First-principles data

At the LAK level, RbBr2 in C2/m (remark: doubtful: it includes the strain energy of another functional's geometry) shows an enthalpy of formation of -1.50 eV atom⁻¹.